At the HSE06 hybrid DFT level, Al on Ga's site next to a vacancy of Zn in InGaZnO4 in P2/m (Ga and Zn ordered in rows, charge -1, spin 1/2, about C1 symmetry, nucleus: O with 3 In at 2.09 to 2.10 Å, 3.07 Å from the atom with the most spin) (remark: this charge is never the stable one) shows a smallest-magnitude principal value of the ¹⁷O hyperfine tensor of -2.56 MHz, an intermediate-magnitude principal value of the ¹⁷O hyperfine tensor of -2.77 MHz, a ¹⁷O HFC principal value Aii (greatest in magnitude) of -20.4 MHz and a core contribution to the ¹⁷O Fermi contact term of 4.83 MHz.
According to r2SCAN+rVV10, the etch step (*Si)GeCl3 + HCl(g) → *SiH + GeCl4(g) (HCl breaking the last Ge-Si back bond) on Si(111) with a monolayer of H (one on each outermost Si atom) (1.15 nm² cell) (remark: its k-points omit Γ, so the gap may be too wide) has a slab valence band maximum (VBM) including surface states, relative to vacuum, before reaction of -5.73 eV, a position of the slab's lowest empty level prior to reaction, with the vacuum level set to zero of -4.30 eV and a vacuum-aligned highest occupied level of the product slab, free of gaseous products of -5.05 eV.
At the transition-state theory on HSE06-D3(BJ)//r2SCAN+rVV10 level, (2,4-dimethylpentadienyl)(ethylcyclopentadienyl)ruthenium adsorbed on amorphous Si₃N₄ with 4.3×10¹⁴ cm⁻² NH₂ and 4.3×10¹⁴ cm⁻² NH (1.16 nm² cell) (remark: not checked against measurements; one patch of a glass that a learned potential made; the slab has a lower form) shows an Arrhenius parameter Ea of molecular desorption at 250 °C of 0.98 eV, a log10 of the rate constant for non-dissociative desorption in s⁻¹ at 150 °C of 6.4, a log10 of the rate constant for non-dissociative desorption in s⁻¹ at 250 °C of 8.7, a log10 of the rate constant for non-dissociative desorption in s⁻¹ at 350 °C of 10.2 and a log10 of the rate constant for non-dissociative desorption in s⁻¹ at 450 °C of 11.2.
At the HSE06-D3(BJ)//r2SCAN+rVV10 level, the etch step (*O)Si(CH3)3 + HF(g) + NH3(g) → *OH + NH3(g) + SiF(CH3)3(g) (HF breaking the last Si-O back bond, with NH3 as the proton's relay) on α-cristobalite SiO₂(101) slab terminated by 4.9 single Si–OH groups per nm² of surface (1.63 nm² cell) (remark: other bonds change too) shows a calculated thin-slab band gap including surface states after the reaction step and removal of any gaseous product of 7.56 eV, a vacuum-aligned highest occupied level of the product slab, free of gaseous products of -8.88 eV and a bottom of the slab's unoccupied states relative to vacuum at the end of the step, with any evolved gas removed of -1.33 eV.
At the LAK + Boltzmann transport with a constant mean free path level, the hafnium nickel phosphide Hf₂NiP in P2₁/m, #11 (r2SCAN structure, axes b < a < c) (remark: the same calculation in r2SCAN missed its lab check; a component's sign depends on the scattering that is assumed; so anisotropic that a polycrystal's value can lie far from the mean) shows an ordinary Hall effect (OHE) coefficient averaged over orientations at 295 K (weak field, negative for electrons) of 4.26 ×10⁻¹⁰ m³/C.
At the GGA-PBEsol level, V_Al on the Al-terminated (100) surface of CsCl-type RhAl (ideal cut, lowest-energy termination) (remark: the same calculation in r2SCAN missed its lab check on pure metals' adatoms; this ideal face wouldn't be stable in equilibrium) shows a saddle-point energy for migration relative to the initial site of 0.69 eV.
At the PBEsol ΔSCF on r2SCAN+rVV10 geometries level, a C atom (bonded to O and Mo; one of 3 alike) of intact adsorbed Mo(CO)6 on bare Mo(110) surface (coverage 0.89 per nm²) (remark: its lab check passed, but had no case like this; partly dissociated, with a bond stretched by over 18%) shows a C 1s binding energy (referenced to the Fermi level, calibrated to one measured line) of 286.06 eV.
At the rev-vdW-DF2 level, NO adsorbed on Co/Si-terminated CoSi(100) (1.17 nm² cell) (remark: the surface itself rearranges) shows a work function at a coverage of 10.2 per nm² of 5.46 eV and a mean net charge per adsorbate from Bader analysis, coverage 10.2 per nm² of -0.58 e.
According to r2SCAN-D4/SMD//B3LYP-D4 with 12 explicit outer waters, the aqueous equilibrium [Ce(C2H4NO2)(H2O)7]²⁺ + C2H4NO2⁻ ⇌ [Ce(C2H4NO2)2(H2O)5]⁺ + 2 H2O (ligand, in any protonation state: glycinate) (remark: the same calculation in ωB97M-V/SMD missed its lab check; the method's mean absolute error on like measurements is 1.9 log units; Ce's f orbital was held fixed, which can move it by several kJ/mol) has a log10 of the stability constant at 25 °C of 1.2.
At the a collision-limit estimate on ωB97M(2)//PBE0-D3(BJ) level, the gas-phase reaction SiMe3(OtBu) → SiMe2(OtBu) + Me (remark: not checked against measurements) shows a log10(k∞,max/s⁻¹) at 200 °C of -24.6, a log10(k∞,max/s⁻¹) at 300 °C of -17.0 and a log10(k∞,max/s⁻¹) at 400 °C of -11.7.
According to GGA-PBEsol, wurtzite AlN co-doped with Zn (8.33% of cation sites) and Si (8.33% of cation sites) ((0001) film at +3% biaxial strain, one quasi-random Al40Zn4Si4N48 cell, lowest unconstrained path found for polarization reversal in 48 formula units) (remark: not checked against measurements) has a ferroelectric switching barrier of 73.9 meV per formula unit.
At the r2SCAN-D4//ωB97X-D3(BJ) level, the gas-phase dissociative electron attachment e⁻ + GaMe(OSiH3) → Ga(OSiH3) + CH3⁻ (remark: not checked against measurements) shows a thermochemical threshold at 0 K of 0.93 eV.
According to HSE06 on r2SCAN+rVV10 geometries, wurtzite-phase AlN ((0001) film at -1% biaxial strain) (remark: this method missed its lab check) has a calculated bandgap energy of 5.85 eV.
According to harmonic transition-state theory on RPBE//rev-vdW-DF2, the reaction CH2CC* → CHCC* + H* on Ru(0001) has a log10 of the forward rate coefficient in s⁻¹ at 200 °C of 5.5, a log10 of the forward rate coefficient in s⁻¹ at 300 °C of 6.8, a log10 of the forward rate coefficient in s⁻¹ at 400 °C of 7.8 and a log10 of the reverse rate constant in s⁻¹ at 300 °C, per site at unit coverages of 7.0.
At the PBEsol ΔSCF on r2SCAN+rVV10 geometries level, a Cl atom (in Cl4Ta; bonded to Ta; one of 2 alike) of reacted TaCl5 (split into Cl4Ta (on Al and Ru) and Cl (on Al and Ru)) on clean (110)-oriented RuAl surface (coverage 1.00 per nm²) (remark: its lab check passed, but had no case like this; other products may be lower) shows a Cl 2p3/2 binding energy (referenced to the Fermi level, calibrated to one measured line) of 198.66 eV.
According to DD-RSH-CAM, the point defect Sn_Sb in zinc-blende InSb (remark: an unsure finite-size correction; spin-orbit coupling matters here, and is left out; may be too deep; this method missed its lab check) has a trap level Et − Ev (0/-) of 0.15 eV and a trap depth Ec − Et (0/-) of 0.28 eV.